Computed values

O-vacancy defect in low-density a-InGaZnO4 (5.53 g cm⁻³) (EF at CBM, ½O2 as reference state, 168-atom structure no. 4) was studied in hybrid DFT (HSE06) (remark: a learned potential made the glass; not checked against measurements; corrected for the glass's own relaxation), where its E_f at the most stable site (q = +2) equals 2.64 eV.